Calculated properties

m-hafnium(IV) oxide, Sr–Sr complex (Sr_{Hf}–Sr_{Hf}) / r2SCAN meta-GGA (remark: the host may rearrange around Sr_Hf–Sr_Hf(0)) / metastable transition level above valence band (0/-1): 0.38 eV